compound & system & theory & remark & log₁₀ of the forward rate constant k$_f$ (s⁻¹) at 200 °C & log₁₀ of the forward rate constant k$_f$ (s⁻¹) at 300 °C & log₁₀ of the forward rate constant k$_f$ (s⁻¹) at 400 °C & common logarithm of the rate constant of the back reaction in s⁻¹ per site, at 300 °C and unit coverages \\
\hline
dissociation RuO(Me-amd)* → RuO* + Me-amd* on the Ru(10$\bar{1}$1) surface & Me-amd: N,N'-dimethylacetamidinate & harmonic transition-state theory on optB88-vdW//rev-vdW-DF2 & the same calculation in rev-vdW-DF2 missed its lab check on barriers & 9.0 & 9.9 & 10.6 & 9.3 \\